Simulation summary

| crystal | symmetry | system | functional | remark | mean electron mass [electron masses] |
|---|---|---|---|---|---|
| hexagonal GaS (gallium(II) sulfide) | P6₃mc | keeping the GaSe lattice | PBE+D3(BJ) | - | 0.18 |
| Mg2ZnO3 | C2/m | -3% biaxial strain in the (010) plane | DFT-PBE | - | 0.31 |
| HfWO5 | Pmn21 | -1.5% uniaxial strain along [100], other dimensions held | RPBE | - | 0.81 |
| Cd3HgZn2S6 | Cm | -1.2% uniaxial strain along [100] | DFT-r2SCAN | - | 0.15 |
| orthorhombic AlAsGaP | Pmc2₁ | under +3.6% shear between [001] and [010] | PBE+D3(BJ) | - | 0.24 |
| magnesite (MgCO3) | R-3c | -1.5% biaxial strain in the (11-20) plane | DFT-PBE | - | 1.22 |
| NaMgHBr2 | Pmmm | - | DFT-PBEsol | - | 0.36 |
| monoclinic ClNaO₃ | P2₁/m | - | PBEsol+D3(BJ) | - | 2.49 |
| cubic AlN (aluminum nitride) | F4̄3m | - | DFT-PBEsol | - | 0.37 |
| SnSi7C8 | Cm | - | DFT-PBEsol | doubtful | 0.35 |
| monoclinic In₃Li₅O₄ | Pm | - | DFT-PBEsol | doubtful | 0.59 |
| GaIn₃Se₂Te₂ | - | two-dimensional (2D) nanosheet, +1% in-plane uniaxial strain perpendicular to the shortest lattice vector | PBE+D3 | - | 0.18 |